aniline/Ru(10-10) (clean surface), molecular adsorption, coverage 1.09 nm⁻² | rev-vdW-DF2 | shortest C(adsorbate)-Ru(surface) bond length: 2.15 Å